baddeleyite (zirconia), carbon incorporated on the oxygen sublattice, charge -2, at a 4-fold site of O, C1 symmetry, local vibrational mode: the only one
functional: RPBE at r2SCAN's lattice
remark: its lab check passed, but had no case like this; may lie within the host's longitudinal optical band
harmonic wavenumber: 820 cm-1

CH2C(CH)OH(a) → CH2C(CH)O(a) + H(a) on the Ru(0001) facet
functional: harmonic transition-state theory on rev-vdW-DF2
remark: this method missed its lab check on barriers
log10 of the forward rate constant in s⁻¹ (200 °C): 7.4
log10 of the forward rate constant in s⁻¹ (300 °C): 8.4
log10 of the forward rate constant in s⁻¹ (400 °C): 9.1
log10 of the backward rate constant in s⁻¹ (300 °C, per site at unit coverages): 5.4

crystalline InGaZnO4 (R3m) at a substitutional Hf doping level of 3.1×10²¹/cm³ (Zn-site fraction 25%), Ga and Zn on separate crystal planes, periodically arranged neutral dopants, cell fixed to the undoped r2SCAN one, spin-orbit interaction omitted
functional: TASK on r2SCAN geometries
remark: not checked against measurements; the Fermi level is uncertain
Fermi level above the conduction band edge: 2.513 eV

ZnO (zinc oxide), diffusion of zinc-site magnesium via zinc vacancies, path: the lowest for long-range travel within one plane, charge -2
functional: DFT-r2SCAN
remark: a rival form or path lies close; not checked against measurements
migration barrier at a hydrostatic volume change of -1.5%: 0.994 eV
migration barrier at a hydrostatic volume change of +1.5%: 1.019 eV
migration barrier at -2% biaxial strain in the (001) plane: 1.011 eV
migration barrier at +2% biaxial strain in the (001) plane: 0.976 eV
migration barrier at -1% strain under uniaxial stress along [100] in the most favourable orientation: 1.008 eV
migration barrier at +1% strain under uniaxial stress along [100] in the most favourable orientation: 0.998 eV

gas-phase dissociation HfCl2(NEtMe) → HfCl(NEtMe) + Cl
functional: ωB97M-V//ωB97X-D3(BJ)
remark: not checked against measurements; the spin-orbit correction may lower a closed shell slightly too much
bond dissociation energy at 0 K: 5.13 eV

V_O complex with 2 N replacing 2 neighboring O, near the a-HfO2/a-In3GaZn2O8 interface, 0.5 angstroms inside the In3GaZn2O8 (amorphous) from interface 1
functional: DFT-HSE06
remark: one site in one model; a metastable level; the glass itself may hold the carrier; a nearby site is lower; a lower state of another sort isn't counted; the defect moves or rebonds away from this site; includes a wider rearrangement of the stack; this method missed its lab check
transition level above valence band of amorphous In3GaZn2O8 (+2/+1): 2.02 eV

gas-phase dissociation Ru(allyl)I(CO)3⁺ → Ru(allyl)I(CO)2 + CO⁺
functional: ωB97M-V//ωB97X-D3(BJ)
remark: not checked against measurements
dissociation energy at 0 K: 7.63 eV

exit-channel complex of the protolysis RhF6(g) + N2H4(g) → Rh(NH2NH)F5(g) + HF(g), quartet state
functional: ωB97M-V//ωB97X-D3(BJ)
remark: not checked against measurements
enthalpy at 298 K relative to the separated reactants: -367.7 kJ/mol

gas-phase reaction Sr(allyl)2 → Sr(allyl) + allyl
functional: a collision-limit estimate on ωB97M(2)//PBE0-D3(BJ)
remark: not checked against measurements
log10 of an upper bound on the high-pressure rate constant in s⁻¹ (200 °C): -6.5
log10 of an upper bound on the high-pressure rate constant in s⁻¹ (300 °C): -2.1
log10 of an upper bound on the high-pressure rate constant in s⁻¹ (400 °C): 1.1

Re2Sc (P6_3/mmc), r2SCAN-optimized geometry
functional: r2SCAN + Boltzmann transport with a constant mean free path
remark: not checked against measurements
transverse orbital magnetoresistance Δρ/ρ (averaged over three axes, with field times mean free path at 100 T nm): 1.7 %
transverse orbital magnetoresistance Δρ/ρ (averaged over three axes, with field times mean free path at 1000 T nm): 43 %
longitudinal orbital magnetoresistance Δρ/ρ (averaged over three axes, with field times mean free path at 100 T nm): 0.61 %
longitudinal orbital magnetoresistance Δρ/ρ (averaged over three axes, with field times mean free path at 1000 T nm): 10 %

bare NiSi(010), in the setting Pnma, whose b is the shortest axis, C atom (in C3H9Si; bonded to 3 H and Si; one of 3 alike) of reacted SiMe3F (split into C3H9Si (on Si) and F (on Si)), coverage 0.89 per nm²
functional: r2SCAN+rVV10
remark: the thin slab distorts; the surface is metastable, as it has a lower form; other products may be lower
shortest bond length C-H: 1.09 Å
longest bond length C-H: 1.10 Å
bond length C-Si: 1.87 Å
height above the adsorbate-free surface's top heavy atom: 3.0 Å

gas-phase reaction Hf(NiPr2)4 → Hf(NiPr2)3 + NiPr2
functional: PBE0-D3(BJ)
Hf-N distance to the leaving ligand in the reactant: 2.074 Å
total Wiberg-Mayer bond order to the leaving ligand: 0.92
relaxed force constant of the bond that breaks: 265 N/m
Bader charge on the leaving ligand in the reactant: -0.62 e
electronic dissociation energy to unrelaxed fragments: 417 kJ/mol

ordered Ge0.25Si0.75 (P-4m2), molybdenum incorporated on the silicon sublattice, ordered alloy, Wyckoff position 1c coordinated by 4 Si atoms at 2.36 Å on average
functional: DFT-HSE06
remark: less sure for a partly filled d or f shell; a charge may not be stable; this method missed its lab check
transition level above valence band (0/-1): 0.87 eV
transition level below conduction band (0/-1): 0.05 eV

F_O in amorphous In-Ga-Zn-O (In:Ga:Zn = 2:1:1)
functional: DFT-r2SCAN
remark: a learned potential made the glass; not checked against measurements
standard deviation over sites of the reaction energy of filling the O vacancy (from ½F2, charge 0 when empty and +1 when filled, Fermi level at the conduction band minimum): 0.28 eV
standard deviation over sites of the reaction energy of filling the O vacancy (from ½F2, charge +2 when empty and +1 when filled, Fermi level at the conduction band minimum): 0.39 eV

reduced-density amorphous InGaZnO4 (ρ = 5.24 g cm⁻³), Ga atom (bonded to 4 O; 3.79 Å from the defect) at an O vacancy (charge +2; the missing O was bonded to 1 In and 2 Zn; nearest metals Zn at 2.2 Å, In at 2.4 Å, Zn at 3.0 Å, Ga at 3.1 Å and Ga at 3.2 Å)
functional: HSE06 on r2SCAN geometries
remark: such values missed their lab check; a learned potential made the glass
quadrupole coupling C_Q of ⁷¹Ga: 21.4 MHz

*SiFN(CH3)2 → *SiN(CH3)2 + *F on CoSi2(111) (Si-terminated)
functional: optB88-vdW//rev-vdW-DF2
remark: not checked against measurements
reaction energy (each species adsorbed separately): 0.51 eV

amorphous SiO2 with 4.1 OH per nm², F atom (bonded to Si of the surface) of reacted WF6 (split into F5W (on O) and F (on Si)), coverage 0.69 per nm²
functional: r2SCAN on r2SCAN+rVV10 geometries
remark: one small patch, and a learned potential made the glass; the surface is metastable, as it has a lower form; other products may be lower
Bader charge of F (ground state): -0.85 e
Bader charge of F (with the core hole, counting its charge): -0.02 e
adsorbate's gain of Bader electrons with the core hole (which overstates the charge transfer): 0.12

F/NH-terminated β-Si3N4(0001) (6.0 F/nm², 6.0 NH/nm²), ligand transfer F* + SiCl4 → Cl* + SiFCl3, which hands Cl to a top Si atom (originally bonded to 3 N and 1 F), 1.50 nm² supercell
functional: HSE06-D3(BJ)//r2SCAN+rVV10
remark: not checked against measurements
adsorption energy before reaction (negative if bound): -0.46 eV
reaction energy (from the separated reactants to the separated products): 0.05 eV
reaction energy (from the separated reactants to the adsorbed products, before desorption): -0.42 eV
desorption energy of the gaseous product: 0.47 eV

polar orthorhombic HfO2 (space group 29) with cation-site Ba at 3.12% and compensating O vacancies on 1.56% of the O sublattice, biaxially strained (0%) (111) film, single Hf31BaO63 SQS, coherent polarization reversal by exchange of the polar and nonpolar spacer layers
functional: r2SCAN+rVV10
mean travel of the anions relative to the cations: 0.542 Å
effective charge of an anion over its travel: -1.94 e

H at an interstitial site in a-In2O3, S4 (180-atom structural model)
functional: DD-PBE0
remark: a learned potential made the glass; not checked against measurements
transition level below conduction band (+1/-1, between each charge's most stable site, counting only the hydride at -1): -0.90 eV
transition level below conduction band (+1/-1, between each charge's most stable site): -0.60 eV

[In(C5H7NO4)(H2O)3]+ (solvent: water), octahedral, singlet, ligand bound by 1 amine N and 2 carboxyl O; ligand, in any protonation state: L-glutamate
functional: B3LYP-D4/C-PCM with 12 explicit outer waters
mean bond length from In to the ligand's carboxyl O: 2.181 Å
mean bond length from In to the ligand's amine N: 2.237 Å
mean bond length from In to water: 2.204 Å
number of hydrogen bonds donated to the outer waters: 8
number of hydrogen bonds accepted from the outer waters: 5

a shorted capacitor of wurtzite GaN (0001) between B-ended TiB2(0001) electrodes, 8 cation planes thick, AlB2-type TiB2 strained to fit the film, abrupt single-domain model
functional: r2SCAN+rVV10
remark: not checked against measurements; the electrode is strained by up to 5.2%; carriers spilled into the film in r2SCAN+rVV10, so barriers and fields reflect a pinned band edge, not the interface
out-of-plane polarization in the film's middle as a share of the bulk's: 102 %

MoO2NCl* → MoO2Cl* + N* on the Mo/N-terminated β-Mo2N(001) surface
functional: RPBE//rev-vdW-DF2
remark: this method puts whole depositions too far uphill
reaction energy (each species adsorbed separately): -0.26 eV

a Si vacancy near the interface of SiO2 on the polar faces of 4H-SiC, 5.8 Å into the 4H-SiC from interface 1, the Si face, (0001), of 4H-SiC against SiO2, at a site bonded to 4 C
functional: TASK
remark: one site in one model; the defect moves or rebonds away from this site; the same calculation in HSE06 missed its lab check
transition level above valence band of 4H-SiC (+2/+1): 1.12 eV
transition level above valence band of 4H-SiC (+1/0): 1.80 eV
transition level above valence band of 4H-SiC (0/-2): 1.73 eV